DFT results

[drift-diffusion with HSE06 capture coefficients and PBE+U band edges corrected to HSE06] Cd in 700 nm of Ga14In22N36, doped to 1e17 cm⁻³: η_PV = 24.0 %